{"compound": "Nb2Tl5S4Br9", "space_group": "C2/m", "system": "Pb substituting for Tl (6-fold site), 1 in 10", "method": "r²SCAN+SOC", "remark": "doubtful: it includes the strain energy of another functional's geometry", "ΔE_sub [eV]": 1.2}
{"compound": "Hf2PtS6", "space_group": "P-3m1", "system": "substitutional iodine on the sulfur site (site 3 of 3), 1 out of 24", "method": "rVV10", "ΔE_sub [eV]": 1.0}
{"compound": "MoSi2-type Ti2Pd", "space_group": "I4/mmm", "system": "substitutional arsenic on the palladium site, 1 out of 9", "method": "GGA-PBEsol", "ΔE_sub [eV]": -0.3}
{"compound": "ThSi2-type yttrium disilicide", "system": "substitutional germanium on the silicon site, 1 out of 20", "method": "HSE", "ΔE_sub [eV]": 0.1}
{"compound": "Zr5TaN6", "space_group": "Pm", "system": "S substituting for N (next to 1 Ta and 5 Zr), 1 in 12", "method": "OFR2", "remark": "doubtful: it includes the strain energy of another functional's geometry", "ΔE_sub [eV]": 2.6}
{"compound": "GaPSe3Te", "space_group": "P1", "system": "Al substituting for Ga, 1 in 6", "method": "TM", "remark": "doubtful: it includes the strain energy of another functional's geometry", "ΔE_sub [eV]": -0.4}
{"compound": "HfTiSe2Te2", "space_group": "P3m1", "system": "substitutional bismuth on the tellurium site (site 2 of 4), 1 out of 12", "method": "DFT-LDA", "remark": "doubtful: it includes the strain energy of another functional's geometry", "ΔE_sub [eV]": 1.2}
{"compound": "InTe", "space_group": "Fm-3m", "system": "Fe substituting for In, 1 in 16", "method": "GGA-PBEsol", "ΔE_sub [eV]": 1.2}